Simulation summary

We ran r2SCAN+U on Li8Mn2Pa2O11 (space group P1) and found that its electrons per atom (filled shells, Mn 3d) is 5.2, its band centre from the valence band top (filled shells, Mn 3d) is -2.96 eV, its electrons per atom (filled shells, Pa 6d) is 1.8, its band centre from the valence band top (filled shells, Pa 6d) is -4.52 eV, its electrons per atom (filled shells, Pa 5f) is 1.6 and its band centre from the valence band top (filled shells, Pa 5f) is -2.99 eV.
When intermetallic Ti3Fe (space group Cmcm, #63) is calculated with r2SCAN meta-GGA, the electrons per atom (filled shells, Ti 3d) is 2.9, the band centre from the Fermi level (filled shells, Ti 3d) is -1.47 eV, the electrons per atom (filled shells, Fe 3d) is 6.9 and the band centre from the Fermi level (filled shells, Fe 3d) is -2.09 eV.
We ran r2SCAN meta-GGA on indium antimonate (space group P21/c, #14) and found that its electrons per atom (filled shells, In 5s) is 0.5, its band centre from the valence band top (filled shells, In 5s) is -5.04 eV, its electrons per atom (filled shells, In 5p) is 0.7, its band centre from the valence band top (filled shells, In 5p) is -3.27 eV, its electrons per atom (filled shells, Sb 5s) is 0.7 and its band centre from the valence band top (filled shells, Sb 5s) is -8.17 eV.
When half-Heusler LuPtSb (space group F-43m) is calculated with r2SCAN meta-GGA, the electrons per atom (filled shells, Lu 5d) is 2.2, the band centre from the valence band top (filled shells, Lu 5d) is -3.45 eV, the electrons per atom (filled shells, Lu 4f) is 14, the band centre from the valence band top (filled shells, Lu 4f) is -5.21 eV, the electrons per atom (filled shells, Pt 5d) is 9.0 and the band centre from the valence band top (filled shells, Pt 5d) is -4.18 eV.
When CdSbO2Cl (space group P21/m) is calculated with r2SCAN meta-GGA, the electrons per atom (filled shells, Cd 4d) is 10, the band centre from the valence band top (filled shells, Cd 4d) is -7.25 eV, the electrons per atom (filled shells, Sb 5s) is 1.6, the band centre from the valence band top (filled shells, Sb 5s) is -6.12 eV, the electrons per atom (filled shells, Sb 5p) is 1.5 and the band centre from the valence band top (filled shells, Sb 5p) is -3.42 eV.
When C2H3N3O5SZn2 (space group Pnma, #62) is calculated with r2SCAN+rVV10, the electrons per atom (filled shells, N 2p) is 3.7, the band centre from the valence band top (filled shells, N 2p) is -4.53 eV, the electrons per atom (filled shells, H 1s) is 0.6, the band centre from the valence band top (filled shells, H 1s) is -6.70 eV, the electrons per atom (filled shells, S 3p) is 1.2 and the band centre from the valence band top (filled shells, S 3p) is -6.54 eV.
When TlInS (space group P21/m) is calculated with r2SCAN+rVV10, the electrons per atom (filled shells, Tl 6s) is 1.7, the band centre from the Fermi level (filled shells, Tl 6s) is -5.92 eV, the electrons per atom (filled shells, Tl 6p) is 1.2, the electrons per atom (filled shells, In 5s) is 1.3, the band centre from the Fermi level (filled shells, In 5s) is -4.95 eV and the electrons per atom (filled shells, In 5p) is 1.5.
We ran r2SCAN+rVV10 on C15H11Cl2NOS (space group P-1, #2) and found that its electrons per atom (filled shells, C 2p) is 2.7, its band centre from the valence band top (filled shells, C 2p) is -5.10 eV, its electrons per atom (filled shells, H 1s) is 0.7, its band centre from the valence band top (filled shells, H 1s) is -5.94 eV, its electrons per atom (filled shells, O 2p) is 4.6 and its band centre from the valence band top (filled shells, O 2p) is -3.47 eV.
When K2PtCl6-type (NH4)2ReBr6 is calculated with r2SCAN+rVV10, the electrons per atom (filled shells, N 2p) is 4.2, the band centre from the valence band top (filled shells, N 2p) is -9.02 eV, the electrons per atom (filled shells, H 1s) is 0.4, the band centre from the valence band top (filled shells, H 1s) is -9.02 eV, the electrons per atom (filled shells, Re 5d) is 5.1 and the band centre from the valence band top (filled shells, Re 5d) is -2.88 eV.
When Pd7InAs2 (palladium indium arsenide) (space group I4/mmm, #139) is calculated with r2SCAN meta-GGA, the electrons per atom (filled shells, As 4s) is 1.6, the band centre from the Fermi level (filled shells, As 4s) is -12.32 eV, the electrons per atom (filled shells, As 4p) is 3.5 and the band centre from the Fermi level (filled shells, As 4p) is -4.96 eV.
When Ba2Zn2I (barium zinc iodide) (space group R-3m, #166) is calculated with r2SCAN+rVV10, the electrons per atom (filled shells, Ba 5p) is 6.0, the band centre from the Fermi level (filled shells, Ba 5p) is -14.39 eV, the electrons per atom (filled shells, Zn 3d) is 10, the band centre from the Fermi level (filled shells, Zn 3d) is -7.16 eV, the electrons per atom (filled shells, I 5p) is 5.8 and the band centre from the Fermi level (filled shells, I 5p) is -4.86 eV.
When Ba3CaRuO6 (barium calcium ruthenium oxide) (space group R-3c, #167) is calculated with r2SCAN meta-GGA, the electrons per atom (filled shells, Ba 5p) is 5.8, the band centre from the valence band top (filled shells, Ba 5p) is -12.52 eV, the electrons per atom (filled shells, Ru 4d) is 5.9, the band centre from the valence band top (filled shells, Ru 4d) is -3.87 eV, the electrons per atom (filled shells, O 2p) is 5.1 and the band centre from the valence band top (filled shells, O 2p) is -3.40 eV.